Computed values

Compound; Method; Energy relative to the starting structure [eV]
Si: silicon with 2 Si and 1 Sn added, structure 348860; PBEsol; -1.80